First-principles data

trigonal ordered Sc0.25In0.5Ga0.25N (P3m1), (0001) biaxial strain, ε = +1.2%; GLLB-SC; mh* (harmonic average over directions) 0.464 mₑ
germanium telluride, 2D sheet, under an in-plane biaxial strain of +1.5%; RPBE; mh* (harmonic average over directions) 0.302 mₑ; E_strain 2.101 meV per atom; mean normal membrane stress (tension positive) 0.536 N/m
trigonal ordered W0.5Mo0.5Se1.25Te0.75 (P3m1), -3% [11-20] uniaxial strain, lateral dimensions fixed; rev-vdW-DF2 (remark: doubtful: the gap is so narrow that the bands may be inverted); mh* (harmonic average over directions) 1.954 mₑ
trigonal ordered In0.125Ga0.875P (P3m1), (0001) biaxial strain, ε = +2%; LDA; mh* (harmonic average over directions) 0.310 mₑ; E_strain 9.343 meV per atom; average in-plane normal stress (+ tensile, − compressive) 3.689 GPa
Zr3Si3N8 (P-6), on the lattice of Ge3Si3N8; PBE (remark: doubtful); mh* (harmonic average over directions) 0.689 mₑ
orthorhombic Pb2ZrSnO6 (Amm2); PBE; mh* (harmonic average over directions) 0.696 mₑ
monoclinic ordered In0.5Ga0.5P0.625As0.375 (Cm), -0.8% strain applied along the [010] axis; PBE (remark: doubtful: the gap is so narrow that the bands may be inverted); mh* (harmonic average over directions) 0.065 mₑ
orthorhombic CaSnZr2O6 (Pmm2); LDA; mh* (harmonic average over directions) 1.396 mₑ
monoclinic ordered PbHgS1.75Se0.25 (Cm); LDA (remark: doubtful); mh* (harmonic average over directions) 0.494 mₑ
BaCaTi2O6 (Pm), at 8 GPa; PW91; mh* (harmonic average over directions) 1.192 mₑ
tetragonal ordered CuGa0.5Al0.5Te2 (I-4), +1.2% strain applied along the [100] axis; PBE; mh* (harmonic average over directions) 0.151 mₑ; E_strain 0.539 meV per atom; uniaxial normal stress (compression negative) 0.526 GPa
monoclinic silver tellurite (C2/m), -3% strain applied along the [100] axis; r²SCAN+D4 (remark: doubtful); mh* (harmonic average over directions) 1.099 mₑ
monoclinic GaAlSe3 (Cm); PBE+D3(BJ) (remark: doubtful); mh* (harmonic average over directions) 0.787 mₑ
NaBiS2 (I41/amd), +2% biaxial strain in the (001) plane, other dimensions held; PBEsol; mh* (harmonic average over directions) 0.169 mₑ; E_strain 8.596 meV per atom; average in-plane normal stress (+ tensile, − compressive) 2.980 GPa
monoclinic CuGaSiO4 (Cc), (001) biaxial strain, ε = -1.5%; optB88-vdW; mh* (harmonic average over directions) 4.285 mₑ
tetragonal YAl2InN4 (I-4m2); PBEsol; mh* (harmonic average over directions) 0.356 mₑ
Mg3Y2Bi4 (P-43m); mBJ; mh* (harmonic average over directions) 0.395 mₑ
hexagonal germanium disulfide (P6222); LDA; mh* (harmonic average over directions) 1.085 mₑ
SrPbHfTiO6 (I-4), +1% biaxial strain in the (100) plane; PBE (remark: doubtful); mh* (harmonic average over directions) 1.108 mₑ
ScGa2AlSe6 (Cm), at 3 GPa; PBE; mh* (harmonic average over directions) 0.442 mₑ
rhombohedral ordered SrClBr0.5I0.5 (R3m); GLLB-SC; mh* (harmonic average over directions) 1.784 mₑ
GeSi2C3 (P63mc), -2.4% biaxial strain in the (11-20) plane; GLLB-SC; mh* (harmonic average over directions) 0.508 mₑ
tetragonal Ga3B2N5 (I-4m2), [001]–[110] shear strain: +1.5%; LDA; mh* (harmonic average over directions) 0.517 mₑ
InAlSb2 (P3m1); GLLB-SC; mh* (harmonic average over directions) 0.134 mₑ